the reaction ScBr3* + H* → ScBr2* + HBr* on Al/Sc-terminated Al3Sc(111) by RPBE//rev-vdW-DF2 (remark: no saddle, and the path may rise further; the top lies below the separated reactants or products) → energy barrier of the proposed pathway from the isolated adsorbed reactants 2.27 eV
the reaction MoO2I2* + AlH2* → AlH2I* + MoO2I* on Mo(110) by optB88-vdW//rev-vdW-DF2 (remark: the same calculation in rev-vdW-DF2 missed its lab check; no saddle, and the path may rise further) → energy barrier of the proposed pathway from the isolated adsorbed reactants 1.11 eV
dehydrogenation of H2O* to OH* by adsorbed N,N'-dimethylacetamidinate to form the adsorbed amidine on Ru(10-15), HMe-amd: N,N'-dimethylacetamidine, Me-amd: N,N'-dimethylacetamidinate by r2SCAN+rVV10//rev-vdW-DF2 (remark: the same calculation in rev-vdW-DF2 missed its lab check; no saddle, as the path falls straight to the products) → energy barrier of the proposed pathway from the isolated adsorbed reactants 0.43 eV